First-principles data

| crystal | case | functional | remark | Ru 3d5/2 core-level binding energy (CLBE, Fermi-level reference, aligned to one measured peak) [eV] | Ru 3d5/2 core-level shift with respect to the substrate line [eV] |
|---|---|---|---|---|---|
| bare Ru(0001) | surface Ru atom (bonded to 9 Ru, and to As of the adsorbate; 0.1 Å above the adsorbate-free surface's top heavy atom) beside intact adsorbed AsH3, coverage 0.99 per nm² | PBEsol ΔSCF on r2SCAN+rVV10 geometries | its lab check passed, but had no case like this; at best metastable, as a reacted form is lower | 279.73 | -0.26 |